Simulation summary

According to RPBE//r2SCAN+rVV10, the reaction Si-H* + ZrCl4 → Si-ZrCl3* + HCl (ligand exchange on a hydrogen-ended surface) on Si(100)-2×1 with both atoms of every dimer capped by a single H (A = 1.18 nm² per surface cell) (remark: not checked against measurements) has a ΔE_ads before reaction (negative if bound) of 0.50 eV, an energy of the separated products relative to the separated reactants of 1.78 eV, a reaction energy excluding product desorption (separated reactants to adsorbed products) of 1.99 eV and an energy needed to release the adsorbed product into the gas phase of -0.22 eV.
At the r2SCAN+rVV10 level, the reaction O-H* + NbF5 → O-NbF4* + HF (first ligand exchange) on α-cristobalite SiO2(101) with 4.9 single silanols per nm² (1.63 nm² cell) (remark: not checked against measurements) shows a pre-reaction adsorption energy (negative = energetically favorable) of -1.24 eV, a reaction energy with reactants and products at infinite separation of -0.05 eV, a ΔE_rxn (separated reactants → separated products, best site found) of -0.62 eV, an energy change on going from infinitely separated reactants to surface-bound products, before any desorb of -1.08 eV and an energy change on desorption of the product molecule (adsorbed → gas) of 1.03 eV.